First-principles data

We ran DFT (r2SCAN) on NiZn2Ga (P63/mmc) and found that its resistivity × MFP, worst axis is 19.0 ×10⁻¹⁶ Ω m².
When Al$_{3}$FeNb$_{2}$ (P6$_{3}$/mmc) is calculated with DFT (r2SCAN), the resistivity × MFP, worst axis is 29.6 ×10⁻¹⁶ Ω m².
We ran DFT (r2SCAN) on Pt$_{4}$TiCa$_{2}$Si$_{3}$ (P$\bar{4}$m2) and found that its resistivity × MFP, worst axis is 30.1 ×10⁻¹⁶ Ω m².
We ran DFT (r2SCAN) on ZnAu$_{2}$Ag (Imm2) and found that its resistivity × MFP, worst axis is 10.6 ×10⁻¹⁶ Ω m².
We ran DFT (r2SCAN) on Re$_{2}$Y (P6$_{3}$/mmc) and found that its resistivity × MFP, worst axis is 15.1 ×10⁻¹⁶ Ω m².
When PtRhWV (Pmmm) is calculated with DFT (r2SCAN), the resistivity × MFP, worst axis is 9.39 ×10⁻¹⁶ Ω m².
When PtB (P$\bar{3}$m1) is calculated with DFT (r2SCAN), the resistivity × MFP, worst axis is 96.5 ×10⁻¹⁶ Ω m².
We ran DFT (r2SCAN) on AlInLa$_{2}$ (Imm2) and found that its resistivity × MFP, worst axis is 23.9 ×10⁻¹⁶ Ω m².
We ran DFT (r2SCAN) on Al$_{4}$Ti$_{2}$Zr$_{3}$ (C2/m) and found that its resistivity × MFP, worst axis is 57.8 ×10⁻¹⁶ Ω m².
We ran DFT (r2SCAN) on SnZr$_{2}$C MAX phase and found that its resistivity × MFP, worst axis is 26.6 ×10⁻¹⁶ Ω m².
When Ni$_{2}$Zr$_{2}$As$_{3}$ (C2/m) is calculated with DFT (r2SCAN), the resistivity × MFP, worst axis is 29.1 ×10⁻¹⁶ Ω m².
When Ca8Pt2Zn (Cm) is calculated with DFT (r2SCAN), the resistivity × MFP, worst axis is 34.7 ×10⁻¹⁶ Ω m².
We ran DFT (r2SCAN) on Sc$_{8}$PSe$_{3}$S$_{3}$ (R$\bar{3}$m) and found that its resistivity × MFP, worst axis is 48.7 ×10⁻¹⁶ Ω m².
When Al$_{2}$Zn$_{3}$Au$_{8}$ (Cmmm) is calculated with DFT (r2SCAN), the resistivity × MFP, worst axis is 13.1 ×10⁻¹⁶ Ω m².
We ran DFT (r2SCAN) on Co$_{2}$Yb$_{3}$H$_{12}$ (P$\bar{3}$m1) and found that its resistivity × MFP, worst axis is 102 ×10⁻¹⁶ Ω m² and its transport spin polarization is 60 %.
We ran DFT (r2SCAN) on Ho2NiGe6 (Amm2, orthorhombic) and found that its resistivity × MFP, worst axis is 60.0 ×10⁻¹⁶ Ω m².
When InPdSc (P$\bar{6}$2m) is calculated with DFT (r2SCAN), the resistivity × MFP, worst axis is 24.4 ×10⁻¹⁶ Ω m².
When ZnAg$_{2}$La$_{6}$ (P$\bar{3}$m1) is calculated with DFT (r2SCAN), the resistivity × MFP, worst axis is 23.8 ×10⁻¹⁶ Ω m².
When RhP$_{2}$ (Pnnm) is calculated with DFT (r2SCAN), the resistivity × MFP, worst axis is 26.8 ×10⁻¹⁶ Ω m².
We ran DFT (r2SCAN) on AuPtRhHf (I$\bar{4}$m2) and found that its resistivity × MFP, worst axis is 16.6 ×10⁻¹⁶ Ω m².
When Zn$_{3}$Ni$_{4}$Mg (P4/mmm) is calculated with DFT (r2SCAN), the resistivity × MFP, worst axis is 16.7 ×10⁻¹⁶ Ω m².
We ran DFT (r2SCAN) on IrCo$_{2}$Hf$_{3}$ (Cmmm) and found that its resistivity × MFP, worst axis is 21.8 ×10⁻¹⁶ Ω m² and its transport spin polarization is 39 %.
When ScCa$_{2}$O$_{3}$ (Immm) is calculated with DFT (r2SCAN), the resistivity × MFP, worst axis is 18.1 ×10⁻¹⁶ Ω m².
We ran DFT (r2SCAN) on Zn$_{2}$Mg$_{2}$Y$_{3}$ (C2/m) and found that its resistivity × MFP, worst axis is 21.7 ×10⁻¹⁶ Ω m².
We ran DFT (r2SCAN) on Zn$_{4}$AgIr (C2/m) and found that its resistivity × MFP, worst axis is 12.7 ×10⁻¹⁶ Ω m².
When Ga$_{4}$Ru$_{5}$Mn (P4/mmm) is calculated with DFT (r2SCAN), the resistivity × MFP, worst axis is 53.4 ×10⁻¹⁶ Ω m².
When Pd$_{7}$W (I4/mmm) is calculated with DFT (r2SCAN), the resistivity × MFP, worst axis is 13.5 ×10⁻¹⁶ Ω m².
When Ti4CO5 (C2/m) is calculated with r²SCAN+U, the resistivity × MFP, worst axis is 77.3 ×10⁻¹⁶ Ω m².
When BaRhSn5 (P4/mmm) is calculated with DFT (r2SCAN), the resistivity × MFP, worst axis is 34.7 ×10⁻¹⁶ Ω m².
We ran DFT (r2SCAN) on SnIn$_{4}$ZrMg$_{2}$ (I4/mmm) and found that its resistivity × MFP, worst axis is 15.2 ×10⁻¹⁶ Ω m².
When GaAgZr (P$\bar{6}$2m) is calculated with DFT (r2SCAN), the resistivity × MFP, worst axis is 54.2 ×10⁻¹⁶ Ω m².
We ran DFT (r2SCAN) on Ti2GaSb3 (P-4m2) and found that its resistivity × MFP, worst axis is 82.5 ×10⁻¹⁶ Ω m².